Calculated properties

MoCp(CO)2(NO) adsorbed on Mo(110) precovered with 11.4 O per nm², 1.75 nm² cell / rev-vdW-DF2 (remark: the layer rearranges into a higher form than its reference, and a lower one may exist; the layer has a lower arrangement that the search missed) / shortest bond from adsorbate Mo to surface Mo: 2.93 Å / minimum adsorbate–surface C–Mo distance: 2.28 Å / minimum adsorbate–surface O–Mo distance: 2.14 Å / minimum adsorbate–surface N–Mo distance: 2.00 Å / longest molybdenum-carbon bond length in the adsorbate: 2.37 Å / r_max(C–C), adsorbate-internal bonds: 1.44 Å
Mo((CH3)3CNH)((CH3)3CN)(NH) adsorbed on Mo/N-terminated β-Mo2N(001) / rev-vdW-DF2 / shortest bond from adsorbate Mo to surface Mo: 2.73 Å / minimum adsorbate–surface N–Mo distance: 2.04 Å / r_max(C–C), adsorbate-internal bonds: 1.54 Å / longest molybdenum-nitrogen bond length in the adsorbate: 2.13 Å / longest carbon-nitrogen bond length in the adsorbate: 1.50 Å